rhombohedral NpO2F2 in R-3m, rhombohedral, atomically thin sheet, N = 2 layers / rev-vdW-DF2 / net magnetization 0.2 μB/atom
triclinic Rh-Co-Ru compound Rh2Co3Ru in P-1, triclinic / DFT-PBEsol / net magnetization 0.8 μB/atom
tetragonal iron palladium phosphide FePdP in P4/nmm, tetragonal, (1 0 0) facet, 7.2 Å thick film / DFT-HSE06 / net magnetization 0.9 μB/atom
monoclinic V-Fe-Pd-Pt compound VFe2Pd2Pt4 in Cm, monoclinic / DFT-PBEsol (remark: doubtful) / net magnetization 0.6 μB/atom
cubic Nb-Cr-Mn compound Nb2CrMn in Fm-3m, cubic, (1 1 0) facet, 10.8 Å thick film / r2SCAN+rVV10 / net magnetization 0.5 μB/atom
tetragonal Co-Ni compound Co2Ni in I41/amd, tetragonal, (0 0 1) facet, 20.7 Å thick film / BEEF-vdW / net magnetization 1.3 μB/atom
tetragonal Rh-Co-Al compound Rh2CoAl3 in P4/mmm, tetragonal / HISS / net magnetization 0.1 μB/atom
Mn3CuIn4 in I4/mmm / PBEsol+SOC (remark: not the ground state) / net magnetization 1.1 μB/atom
CoCu3 in P-6m2 / AM05 / net magnetization 0.4 μB/atom
monoclinic Co-Cu-Al compound Co5Cu3Al2 in Pm, monoclinic / DFT-PBEsol / net magnetization 0.6 μB/atom
orthorhombic MnSiGe in Fmm2, orthorhombic / MS0 / net magnetization 0.3 μB/atom
tetragonal praseodymium cobalt germanide PrCoGe in P4/nmm, tetragonal / BEEF-vdW (remark: doubtful) / net magnetization 0.6 μB/atom
monoclinic manganese tin selenide MnSnSe4 in P2/m, monoclinic, atomically thin sheet, N = 2 layers / DFT-HSE06 / net magnetization 0.5 μB/atom
ScCoCuIn in F-43m, (110) surface, 4.4 Å film / DFT-HSE06 / net magnetization 0.5 μB/atom
tetragonal strontium copper manganese germanide SrCuMnGe2 in I-4m2, tetragonal / DFT-PBEsol / net magnetization 0.7 μB/atom
monoclinic Ag2Mn2AsS6 in C2/m, monoclinic, (1 1 0) facet, 10.1 Å thick film / DFT-r2SCAN (remark: not the ground state) / net magnetization 0.6 μB/atom
rhombohedral chromium gallium nitride Cr2GaN in R3m, rhombohedral, (11-20) facet, 8.5 Å thick film / DFT-HSE06 / net magnetization 1.2 μB/atom
rhombohedral sodium lithium manganese chloride NaLiMn2Cl6 in R3, rhombohedral / r2SCANh / net magnetization 1.0 μB/atom
orthorhombic cobalt carbide Co2C in Pnnm, orthorhombic, (1 1 0) facet, 12.2 Å thick film / DFT-PBEsol / net magnetization 0.2 μB/atom
Mn-Sn compound Mn3Sn, (10-10) slab, slab thickness of about 9 Å / DFT-PBEsol (remark: doubtful) / net magnetization 0.8 μB/atom
triclinic Pd-Ni compound Pd13Ni2 in P-1, triclinic, (0 1 0) facet, 12.6 Å thick film / HISS / net magnetization 0.5 μB/atom
orthorhombic MoSi3C4 in Fmm2, orthorhombic / DFT-HSE06 / net magnetization 0.2 μB/atom
trigonal rubidium nickel indium chloride RbNiInCl6 in P312, trigonal, (11-20) facet, 6.3 Å thick film / r2SCAN+rVV10 / net magnetization 0.2 μB/atom
trigonal tantalum vanadium oxide Ta2VO6 in P-31m, trigonal / PBEsol+SOC / net magnetization 0.3 μB/atom